Computed values

monoclinic ZrO$_2$ (space group P2$_1$/c), complex formed by F incorporated on the O sublattice and Ti incorporated on the Zr sublattice, charge -1, spin 1, on the O site with 3 Zr at a mean 2.09 Å, about C1 symmetry, nucleus: O with 3 Zr at 2.12 to 2.20 Å and 1 Ti at 2.29 Å, 2.29 Å from the atom with the most spin / HSE06 hybrid DFT (remark: the sign means little, as η is near 1) / ¹⁷O C$_Q$ -0.67 MHz / quadrupolar asymmetry parameter η$_Q$ 0.93
bare TiC(100), ordered monolayer of the phosphonic acid C12H27O3P (R-PO(OH)2 → RPO3H* + ½ H2, R = dodecyl), 3.57 molecules per nm², 1 per cell / BEEF-vdW on rev-vdW-DF2 geometries (remark: not checked against measurements) / energy change per molecule on reaction of the gas with the uncoated surface (negative if energy is released) -2.15 eV / bare-surface work function Φ$_0$ 4.66 eV